harmonic transition-state theory on r²SCAN+rVV10//rev-vdW-DF2 predicts that CH2CO* + O* -> CHCO* + OH* on Ru (10-11) (remark: the same calculation in rev-vdW-DF2 missed its lab check on barriers) has a log10 of the forward reaction rate per site in s⁻¹ at unit coverages and 200 °C of -1.0, a log10 of the forward reaction rate per site in s⁻¹ at unit coverages and 300 °C of 1.5, a log10 of the forward reaction rate per site in s⁻¹ at unit coverages and 400 °C of 3.3 and a 300 °C reverse rate constant per site at unit coverages, log10(k/s⁻¹) of 2.8. harmonic transition-state theory on optB88-vdW//rev-vdW-DF2 gives the reaction N2H4* → 2 NH2* on Rh(111) precovered with 3.0 CH2CHCH2 per nm² (1.01 nm² cell) (remark: the same calculation in rev-vdW-DF2 missed its lab check on clean surfaces' barriers) a log10 k_fwd (s⁻¹) at 200 °C of 9.6, a log10 k_fwd (s⁻¹) at 300 °C of 10.1, a log10 k_fwd (s⁻¹) at 400 °C of 10.4 and a 300 °C reverse rate constant per site at unit coverages, log10(k/s⁻¹) of -2.1. harmonic transition-state theory on RPBE//rev-vdW-DF2 predicts that the decomposition of surface-bound CH3CH2CH2CH3 to surface-bound CH3CH2CH2CH2 and hydrogen adatom on Co(0001) (remark: the reactant is unbound in this method, so this means little) has a log10 k_fwd (s⁻¹) at 200 °C of 0.8, a log10 k_fwd (s⁻¹) at 300 °C of 2.7 and a log10 k_fwd (s⁻¹) at 400 °C of 4.1. harmonic transition-state theory on r²SCAN+rVV10//rev-vdW-DF2 predicts that the reaction Rh(CH3CH(CH2)CH3)(CO)2* → Rh(CH3C(CH2)CH3)(CO)2* + H* on Al/Rh-terminated RhAl(110) (remark: the same calculation in rev-vdW-DF2 missed its lab check on barriers; the barrier may be too low, as DFT didn't follow the whole path) has a log10 k_fwd (s⁻¹) at 200 °C of 11.6, a log10 k_fwd (s⁻¹) at 300 °C of 11.9, a log10 k_fwd (s⁻¹) at 400 °C of 12.1 and a 300 °C reverse rate constant per site at unit coverages, log10(k/s⁻¹) of 2.5. harmonic transition-state theory on rev-vdW-DF2 predicts that the reaction SiH2SiH2* → 2 SiH2* on Si-terminated hexagonal MoSi2(10-11) (remark: this method missed its lab check on barriers; the saddle has no imaginary mode on a rigid slab) has a log10 k_fwd (s⁻¹) at 200 °C of 7.5, a log10 k_fwd (s⁻¹) at 300 °C of 8.5, a log10 k_fwd (s⁻¹) at 400 °C of 9.2 and a 300 °C reverse rate constant per site at unit coverages, log10(k/s⁻¹) of 5.0. harmonic transition-state theory on optB88-vdW//rev-vdW-DF2 predicts that the reaction Al(C2H5)2I* → Al(C2H5)2* + I* on Al-terminated θ-CuAl2(001) (remark: the same calculation in rev-vdW-DF2 missed its lab check on barriers) has a log10 k_fwd (s⁻¹) at 200 °C of 9.5, a log10 k_fwd (s⁻¹) at 300 °C of 10.1, a log10 k_fwd (s⁻¹) at 400 °C of 10.6, a 300 °C reverse rate constant per site at unit coverages, log10(k/s⁻¹) of 13.1 and a reactive sticking coefficient at 300 °C (log10) of 0.0. harmonic transition-state theory on rev-vdW-DF2 gives surface decomposition of SiFN(CH3)2* to SiN(CH3)2* + F* on the Si termination of Mo3Si(110) (remark: this method missed its lab check on barriers) a log10 k_fwd (s⁻¹) at 200 °C of 5.0, a log10 k_fwd (s⁻¹) at 300 °C of 6.4, a log10 k_fwd (s⁻¹) at 400 °C of 7.4 and a 300 °C reverse rate constant per site at unit coverages, log10(k/s⁻¹) of 9.1. harmonic transition-state theory on rev-vdW-DF2 predicts that surface decomposition of AlH(CH3)2Br* to AlH(CH3)2* + Br* on the Al termination of Al3Ti(110) (remark: this method missed its lab check on barriers) has a log10 k_fwd (s⁻¹) at 200 °C of 11.2, a log10 k_fwd (s⁻¹) at 300 °C of 11.5, a log10 k_fwd (s⁻¹) at 400 °C of 11.7 and a 300 °C reverse rate constant per site at unit coverages, log10(k/s⁻¹) of 11.6.